First-principles data

- amorphous mixed oxide of indium, gallium and zinc in the atomic proportions 10:1:1, O atom (of a hydroxyl; neighbours Zn at 1.93 Å (which has 5 O), In at 2.08 Å (6 O); H at 0.996 Å; 1.0 Å from the defect) at interstitial H (charge +1; as a hydroxyl; nearest metals In at 2.6 Å, In at 2.6 Å, Zn at 2.7 Å, In at 2.8 Å and In at 3.3 Å), 1 eV broadening, energy scale calibrated to ZnO's measured peak: r2SCAN with a full core hole (remark: not checked against measurements; a learned potential made the glass) peak absorption cross section at the oxygen K edge (1st peak out of 3) 0.83 Mb, O K-edge absorption cross section at the 2nd of 3 peaks 0.92 Mb, O K-edge XAS peak height (absolute cross section, 3rd of 3 peaks) 0.86 Mb
- amorphous mixed oxide of indium, gallium and zinc in the atomic proportions 1:3:6, O atom (neighbours Ga at 1.82 Å (which has 4 O), Zn at 1.91 Å (4 O), Zn at 1.97 Å (4 O)), defect-free, quenched sample 6, 1 eV broadening, energy scale calibrated to ZnO's measured peak: r2SCAN with a full core hole (remark: not checked against measurements; a learned potential made the glass) peak absorption cross section at the oxygen K edge (1st peak out of 2) 1.05 Mb, O K-edge absorption cross section at the 2nd of 2 peaks 0.41 Mb
- amorphous mixed oxide of indium, gallium and zinc in the atomic proportions 5:1:3, O atom (neighbours In at 2.10 Å (which has 5 O), In at 2.13 Å (6 O), In at 2.17 Å (6 O), In at 2.55 Å (6 O)), defect-free, quenched sample 5, 1 eV broadening, energy scale calibrated to ZnO's measured peak: r2SCAN with half a core hole (remark: not checked against measurements; a learned potential made the glass) peak absorption cross section at the oxygen K edge (1st peak out of 3) 1.11 Mb, O K-edge absorption cross section at the 2nd of 3 peaks 0.99 Mb, O K-edge XAS peak height (absolute cross section, 3rd of 3 peaks) 0.49 Mb
- a-InZnO (In:Zn = 2:1), O atom (of a hydroxyl; neighbours In at 2.23 Å (which has 5 O), In at 2.25 Å (5 O), In at 2.29 Å (6 O); H at 0.993 Å; 0.99 Å from the defect) at interstitial H (charge +1; as a hydroxyl; nearest metals Zn at 2.3 Å, In at 2.6 Å, In at 2.7 Å, In at 2.8 Å and In at 3.0 Å), 1 eV broadening, energy scale calibrated to ZnO's measured peak: r2SCAN with a full core hole (remark: not checked against measurements; a learned potential made the glass) peak absorption cross section at the oxygen K edge (1st peak out of 2) 0.84 Mb, O K-edge absorption cross section at the 2nd of 2 peaks 1.30 Mb
- amorphous In-Ga-Zn oxide (In:Ga:Zn = 2:3:1), O atom (neighbours Ga at 1.85 Å (which has 4 O), Zn at 2.11 Å (5 O), In at 2.13 Å (6 O), In at 2.24 Å (6 O)), defect-free, quenched sample 3, 1 eV broadening, energy scale calibrated to ZnO's measured peak: LAK with a full core hole on r2SCAN geometries (remark: not checked against measurements; a learned potential made the glass) peak absorption cross section at the oxygen K edge (1st peak out of 2) 1.09 Mb, O K-edge absorption cross section at the 2nd of 2 peaks 0.78 Mb
- amorphous In-Zn oxide (In:Zn = 1:1), O atom (neighbours Zn at 1.93 Å (which has 4 O), In at 2.07 Å (6 O), In at 2.08 Å (6 O), In at 2.29 Å (6 O)), defect-free, quenched sample 7, 1 eV broadening, energy scale calibrated to ZnO's measured peak: LAK with a full core hole on r2SCAN geometries (remark: not checked against measurements; a learned potential made the glass) peak absorption cross section at the oxygen K edge (1st peak out of 4) 0.70 Mb, O K-edge absorption cross section at the 2nd of 4 peaks 1.14 Mb, O K-edge XAS peak height (absolute cross section, 3rd of 4 peaks) 0.59 Mb, σ_peak (O K-edge, peak 4 of 4) 0.54 Mb
- amorphous InGaZnO₄ quenched at 3 K/ps, O atom (neighbours Ga at 1.83 Å (which has 4 O), Zn at 1.88 Å (4 O), Zn at 2.02 Å (4 O)), defect-free, quenched sample 7, 1 eV broadening, energy scale calibrated to ZnO's measured peak: LAK with a full core hole on r2SCAN geometries (remark: not checked against measurements; a learned potential made the glass) peak absorption cross section at the oxygen K edge (1st peak out of 4) 1.11 Mb, O K-edge absorption cross section at the 2nd of 4 peaks 0.90 Mb, O K-edge XAS peak height (absolute cross section, 3rd of 4 peaks) 0.53 Mb, σ_peak (O K-edge, peak 4 of 4) 0.52 Mb
- a-GaZnO (Ga:Zn = 1:1), O atom (neighbours Ga at 1.83 Å (which has 5 O), Zn at 1.96 Å (4 O), Zn at 1.98 Å (4 O)), defect-free, quenched sample 3, 1 eV broadening, energy scale calibrated to ZnO's measured peak: LAK with a full core hole on r2SCAN geometries (remark: not checked against measurements; a learned potential made the glass) peak absorption cross section at the oxygen K edge (1st peak out of 4) 0.81 Mb, O K-edge absorption cross section at the 2nd of 4 peaks 0.84 Mb, O K-edge XAS peak height (absolute cross section, 3rd of 4 peaks) 1.04 Mb, σ_peak (O K-edge, peak 4 of 4) 0.35 Mb
- amorphous Ga-Zn oxide (Ga:Zn = 1:5), O atom (neighbours Ga at 1.92 Å (which has 5 O), Zn at 1.95 Å (4 O), Zn at 2.02 Å (4 O), Zn at 2.15 Å (5 O)), defect-free, quenched sample 1, 1 eV broadening, energy scale calibrated to ZnO's measured peak: r2SCAN with half a core hole (remark: not checked against measurements; a learned potential made the glass) peak absorption cross section at the oxygen K edge (1st peak out of 2) 1.70 Mb, O K-edge absorption cross section at the 2nd of 2 peaks 0.61 Mb
- amorphous In-Ga-Zn oxide (In:Ga:Zn = 1:4:1), O atom (neighbours Ga at 1.86 Å (which has 4 O), Ga at 1.87 Å (4 O), Zn at 2.32 Å (5 O), In at 2.42 Å (4 O); 3.23 Å from the defect) at an O vacancy (charge 0; the missing O was bonded to 1 In and 1 Ga; nearest metals Ga at 1.6 Å, In at 1.7 Å, Ga at 2.8 Å, Zn at 3.0 Å and Ga at 3.7 Å), 1 eV broadening, energy scale calibrated to ZnO's measured peak: LAK with a full core hole on r2SCAN geometries (remark: not checked against measurements; a learned potential made the glass) peak absorption cross section at the oxygen K edge (1st peak out of 3) 1.23 Mb, O K-edge absorption cross section at the 2nd of 3 peaks 1.01 Mb, O K-edge XAS peak height (absolute cross section, 3rd of 3 peaks) 0.48 Mb
- amorphous mixed oxide of indium, gallium and zinc in the atomic proportions 3:2:1, O atom (of a hydroxyl; neighbours Zn at 2.14 Å (which has 5 O), In at 2.18 Å (5 O), In at 2.36 Å (6 O), In at 2.50 Å (6 O); H at 0.978 Å; 0.98 Å from the defect) at interstitial H (charge +1; as a hydroxyl; nearest metals In at 2.3 Å, In at 2.5 Å, In at 2.6 Å, Zn at 2.7 Å and In at 2.8 Å), 1 eV broadening, energy scale calibrated to ZnO's measured peak: LAK with a full core hole on r2SCAN geometries (remark: not checked against measurements; a learned potential made the glass) peak absorption cross section at the oxygen K edge (1st peak out of 3) 1.31 Mb, O K-edge absorption cross section at the 2nd of 3 peaks 0.87 Mb, O K-edge XAS peak height (absolute cross section, 3rd of 3 peaks) 0.36 Mb
- a-InGaO (In:Ga = 1:2), O atom (neighbours Ga at 1.83 Å (which has 5 O), Ga at 1.90 Å (5 O), In at 2.23 Å (6 O)), defect-free, quenched sample 8, 1 eV broadening, energy scale calibrated to ZnO's measured peak: r2SCAN with half a core hole (remark: not checked against measurements; a learned potential made the glass) peak absorption cross section at the oxygen K edge (1st peak out of 3) 0.81 Mb, O K-edge absorption cross section at the 2nd of 3 peaks 1.04 Mb, O K-edge XAS peak height (absolute cross section, 3rd of 3 peaks) 1.31 Mb
- amorphous mixed oxide of indium, gallium and zinc in the atomic proportions 3:1:2, mean spectrum of 8 random O atoms, defect-free, quenched sample 5, 1 eV broadening, energy scale calibrated to ZnO's measured peak: r2SCAN with a full core hole (remark: not checked against measurements; a learned potential made the glass) O K-edge peak absorption cross section (single peak) 0.93 Mb
- amorphous mixed oxide of indium, gallium and zinc in the atomic proportions 3:1:1, O atom (neighbours In at 2.15 Å (which has 5 O), In at 2.17 Å (5 O), In at 2.27 Å (6 O), In at 2.38 Å (6 O); 2.65 Å from the defect) at an O vacancy (charge +2; the missing O was bonded to 4 In; nearest metals In at 2.2 Å, In at 2.4 Å, In at 2.5 Å, In at 2.8 Å and Zn at 3.3 Å), 1 eV broadening, energy scale calibrated to ZnO's measured peak: r2SCAN with a full core hole (remark: not checked against measurements; a learned potential made the glass; includes a lasting rearrangement of the glass) peak absorption cross section at the oxygen K edge (1st peak out of 3) 1.15 Mb, O K-edge absorption cross section at the 2nd of 3 peaks 0.65 Mb, O K-edge XAS peak height (absolute cross section, 3rd of 3 peaks) 0.66 Mb
- a-InZnO (In:Zn = 5:1), O atom (neighbours In at 2.04 Å (which has 5 O), In at 2.07 Å (6 O), In at 2.11 Å (5 O)), defect-free, quenched sample 5, rearranged to a lower form, 1 eV broadening, energy scale calibrated to ZnO's measured peak: r2SCAN with half a core hole (remark: not checked against measurements; a learned potential made the glass) peak absorption cross section at the oxygen K edge (1st peak out of 4) 0.91 Mb, O K-edge absorption cross section at the 2nd of 4 peaks 0.79 Mb, O K-edge XAS peak height (absolute cross section, 3rd of 4 peaks) 0.69 Mb, σ_peak (O K-edge, peak 4 of 4) 0.68 Mb
- a-GaZnO (Ga:Zn = 1:2), O atom (neighbours Ga at 1.83 Å (which has 4 O), Ga at 1.84 Å (4 O), Zn at 2.13 Å (4 O); 3.5 Å from the defect) at an O vacancy (charge +2; the missing O was bonded to 1 Ga and 2 Zn; nearest metals Ga at 1.9 Å, Zn at 2.6 Å, Zn at 3.0 Å, Ga at 3.0 Å and Zn at 3.6 Å), 1 eV broadening, energy scale calibrated to ZnO's measured peak: r2SCAN with a full core hole (remark: not checked against measurements; a learned potential made the glass) peak absorption cross section at the oxygen K edge (1st peak out of 3) 0.99 Mb, O K-edge absorption cross section at the 2nd of 3 peaks 1.00 Mb, O K-edge XAS peak height (absolute cross section, 3rd of 3 peaks) 0.50 Mb
- a-InZnO (In:Zn = 1:5), O atom (neighbours Zn at 1.92 Å (which has 4 O), Zn at 1.99 Å (5 O), Zn at 2.09 Å (5 O), Zn at 2.12 Å (5 O)), defect-free, quenched sample 1, 1 eV broadening, energy scale calibrated to ZnO's measured peak: r2SCAN with half a core hole (remark: not checked against measurements; a learned potential made the glass) peak absorption cross section at the oxygen K edge (1st peak out of 3) 1.09 Mb, O K-edge absorption cross section at the 2nd of 3 peaks 1.11 Mb, O K-edge XAS peak height (absolute cross section, 3rd of 3 peaks) 0.49 Mb
- a-GaZnO (Ga:Zn = 5:1), O atom (neighbours Ga at 1.78 Å (which has 4 O), Ga at 1.79 Å (5 O); 2.93 Å from the defect) at an O vacancy (charge 0; the missing O was bonded to 3 Ga; nearest metals Ga at 1.4 Å, Ga at 1.5 Å, Ga at 2.1 Å, Ga at 3.2 Å and Ga at 3.3 Å), 1 eV broadening, energy scale calibrated to ZnO's measured peak: r2SCAN with half a core hole (remark: not checked against measurements; a learned potential made the glass) peak absorption cross section at the oxygen K edge (1st peak out of 2) 0.90 Mb, O K-edge absorption cross section at the 2nd of 2 peaks 0.95 Mb
- amorphous In-Ga oxide (In:Ga = 3:1), O atom (neighbours Ga at 1.90 Å (which has 6 O), In at 2.15 Å (5 O), In at 2.29 Å (6 O)), defect-free, quenched sample 6, 1 eV broadening, energy scale calibrated to ZnO's measured peak: LAK with a full core hole on r2SCAN geometries (remark: not checked against measurements; a learned potential made the glass) peak absorption cross section at the oxygen K edge (1st peak out of 4) 0.70 Mb, O K-edge absorption cross section at the 2nd of 4 peaks 0.76 Mb, O K-edge XAS peak height (absolute cross section, 3rd of 4 peaks) 0.81 Mb, σ_peak (O K-edge, peak 4 of 4) 0.47 Mb
- amorphous In-Ga-Zn oxide (In:Ga:Zn = 2:1:1), O atom (neighbours Ga at 1.82 Å (which has 4 O), In at 2.25 Å (6 O), In at 2.31 Å (6 O), In at 2.39 Å (6 O); 2.19 Å from the defect) at an O vacancy (charge +2; the missing O was bonded to 2 In and 1 Ga; nearest metals In at 2.0 Å, In at 2.3 Å, Ga at 2.5 Å, In at 3.1 Å and In at 3.4 Å), 1 eV broadening, energy scale calibrated to ZnO's measured peak: r2SCAN with half a core hole (remark: not checked against measurements; a learned potential made the glass; includes a lasting rearrangement of the glass) peak absorption cross section at the oxygen K edge (1st peak out of 2) 1.12 Mb, O K-edge absorption cross section at the 2nd of 2 peaks 1.14 Mb
- amorphous mixed oxide of indium, gallium and zinc in the atomic proportions 4:1:1, O atom (of a hydroxyl; neighbours Ga at 2.12 Å (which has 5 O), In at 2.19 Å (6 O), In at 2.29 Å (6 O); H at 0.986 Å; 0.99 Å from the defect) at interstitial H (charge +1; as a hydroxyl; nearest metals Ga at 2.7 Å, Ga at 2.7 Å, In at 2.8 Å, In at 2.8 Å and In at 3.0 Å), 1 eV broadening, energy scale calibrated to ZnO's measured peak: r2SCAN with a full core hole (remark: not checked against measurements; a learned potential made the glass) peak absorption cross section at the oxygen K edge (1st peak out of 2) 0.79 Mb, O K-edge absorption cross section at the 2nd of 2 peaks 1.26 Mb
- a-InGaO (In:Ga = 2:1), O atom (neighbours Ga at 1.88 Å (which has 4 O), In at 2.13 Å (5 O), In at 2.23 Å (5 O), In at 2.53 Å (6 O); 1.82 Å from the defect) at an O vacancy (charge +2; the missing O was bonded to 1 In and 2 Ga; nearest metals Ga at 2.1 Å, Ga at 2.2 Å, In at 2.3 Å, Ga at 3.2 Å and In at 3.5 Å), 1 eV broadening, energy scale calibrated to ZnO's measured peak: r2SCAN with half a core hole (remark: not checked against measurements; a learned potential made the glass) peak absorption cross section at the oxygen K edge (1st peak out of 2) 1.76 Mb, O K-edge absorption cross section at the 2nd of 2 peaks 0.80 Mb
- amorphous In-Ga-Zn oxide (In:Ga:Zn = 4:2:3), O atom (neighbours Ga at 1.80 Å (which has 4 O), Zn at 2.08 Å (4 O), In at 2.12 Å (5 O)), defect-free, quenched sample 6, 1 eV broadening, energy scale calibrated to ZnO's measured peak: LAK with a full core hole on r2SCAN geometries (remark: not checked against measurements; a learned potential made the glass) peak absorption cross section at the oxygen K edge (1st peak out of 2) 1.13 Mb, O K-edge absorption cross section at the 2nd of 2 peaks 0.37 Mb
- amorphous mixed oxide of indium, gallium and zinc in the atomic proportions 2:1:2, O atom (neighbours Ga at 1.98 Å (which has 5 O), Zn at 2.00 Å (4 O), In at 2.10 Å (5 O), Zn at 2.13 Å (5 O)), defect-free, quenched sample 6, 1 eV broadening, energy scale calibrated to ZnO's measured peak: r2SCAN with half a core hole (remark: not checked against measurements; a learned potential made the glass) peak absorption cross section at the oxygen K edge (1st peak out of 2) 1.16 Mb, O K-edge absorption cross section at the 2nd of 2 peaks 0.78 Mb
- a-InZnO (In:Zn = 1:2), O atom (neighbours Zn at 1.93 Å (which has 4 O), Zn at 1.93 Å (4 O), Zn at 1.94 Å (4 O), In at 2.22 Å (6 O)), defect-free, quenched sample 3, 1 eV broadening, energy scale calibrated to ZnO's measured peak: LAK with a full core hole on r2SCAN geometries (remark: not checked against measurements; a learned potential made the glass) peak absorption cross section at the oxygen K edge (1st peak out of 5) 0.83 Mb, O K-edge absorption cross section at the 2nd of 5 peaks 0.85 Mb, O K-edge XAS peak height (absolute cross section, 3rd of 5 peaks) 0.76 Mb, σ_peak (O K-edge, peak 4 of 5) 0.80 Mb, σ_peak (O K-edge, peak 5 of 5) 0.44 Mb
- amorphous mixed oxide of indium, gallium and zinc in the atomic proportions 2:1:3, O atom (neighbours Zn at 1.94 Å (which has 4 O), Zn at 2.03 Å (4 O), In at 2.10 Å (6 O), Zn at 2.13 Å (4 O)), defect-free, quenched sample 2, 1 eV broadening, energy scale calibrated to ZnO's measured peak: r2SCAN with half a core hole (remark: not checked against measurements; a learned potential made the glass) O K-edge peak absorption cross section (single peak) 1.21 Mb
- a-GaZnO (Ga:Zn = 2:1), O atom (of a hydroxyl; neighbours Ga at 1.91 Å (which has 5 O), Zn at 1.94 Å (4 O); H at 0.975 Å; 0.97 Å from the defect) at interstitial H (charge +1; as a hydroxyl; nearest metals Zn at 2.3 Å, Ga at 2.4 Å, Ga at 2.9 Å, Zn at 3.0 Å and Ga at 3.1 Å), 1 eV broadening, energy scale calibrated to ZnO's measured peak: r2SCAN with a full core hole (remark: not checked against measurements; a learned potential made the glass; includes a lasting rearrangement of the glass) peak absorption cross section at the oxygen K edge (1st peak out of 2) 1.58 Mb, O K-edge absorption cross section at the 2nd of 2 peaks 0.67 Mb
- amorphous mixed oxide of indium, gallium and zinc in the atomic proportions 5:1:6, O atom (neighbours Ga at 1.95 Å (which has 4 O), Zn at 1.98 Å (4 O), In at 2.14 Å (5 O), In at 2.27 Å (6 O)), defect-free, quenched sample 6, 1 eV broadening, energy scale calibrated to ZnO's measured peak: r2SCAN with half a core hole (remark: not checked against measurements; a learned potential made the glass) peak absorption cross section at the oxygen K edge (1st peak out of 3) 0.98 Mb, O K-edge absorption cross section at the 2nd of 3 peaks 1.16 Mb, O K-edge XAS peak height (absolute cross section, 3rd of 3 peaks) 1.08 Mb
- a-InGaO (In:Ga = 1:5), O atom (neighbours Ga at 1.83 Å (which has 4 O), Ga at 1.90 Å (5 O), In at 2.11 Å (6 O)), defect-free, quenched sample 5, 1 eV broadening, energy scale calibrated to ZnO's measured peak: r2SCAN with half a core hole (remark: not checked against measurements; a learned potential made the glass) peak absorption cross section at the oxygen K edge (1st peak out of 3) 0.88 Mb, O K-edge absorption cross section at the 2nd of 3 peaks 1.06 Mb, O K-edge XAS peak height (absolute cross section, 3rd of 3 peaks) 0.55 Mb
- a-InGaO (In:Ga = 1:1), O atom (neighbours In at 2.07 Å (which has 5 O), In at 2.09 Å (6 O), In at 2.09 Å (6 O)), defect-free, quenched sample 8, 1 eV broadening, energy scale calibrated to ZnO's measured peak: r2SCAN with half a core hole (remark: not checked against measurements; a learned potential made the glass) peak absorption cross section at the oxygen K edge (1st peak out of 2) 1.16 Mb, O K-edge absorption cross section at the 2nd of 2 peaks 0.86 Mb
- amorphous mixed oxide of indium, gallium and zinc in the atomic proportions 1:1:4, O atom (neighbours Ga at 1.87 Å (which has 4 O), Zn at 2.00 Å (4 O), Zn at 2.07 Å (4 O), Zn at 2.15 Å (4 O); 3.15 Å from the defect) at an O vacancy (charge +2; the missing O was bonded to 1 In, 1 Ga and 2 Zn; nearest metals Zn at 2.6 Å, In at 2.6 Å, Ga at 2.7 Å, Zn at 2.8 Å and Ga at 3.2 Å), 1 eV broadening, energy scale calibrated to ZnO's measured peak: r2SCAN with half a core hole (remark: not checked against measurements; a learned potential made the glass) peak absorption cross section at the oxygen K edge (1st peak out of 4) 1.15 Mb, O K-edge absorption cross section at the 2nd of 4 peaks 1.21 Mb, O K-edge XAS peak height (absolute cross section, 3rd of 4 peaks) 0.52 Mb, σ_peak (O K-edge, peak 4 of 4) 0.53 Mb
- amorphous In₂O₃, O atom (of a hydroxyl; neighbours In at 2.19 Å (which has 6 O), In at 2.32 Å (6 O), In at 2.43 Å (7 O); H at 0.976 Å; 0.98 Å from the defect) at interstitial H (charge +1; as a hydroxyl; nearest metals In at 2.4 Å, In at 2.7 Å, In at 2.7 Å, In at 2.8 Å and In at 2.8 Å), 1 eV broadening, energy scale calibrated to ZnO's measured peak: LAK with a full core hole on r2SCAN geometries (remark: not checked against measurements; a learned potential made the glass) peak absorption cross section at the oxygen K edge (1st peak out of 3) 1.19 Mb, O K-edge absorption cross section at the 2nd of 3 peaks 0.81 Mb, O K-edge XAS peak height (absolute cross section, 3rd of 3 peaks) 0.39 Mb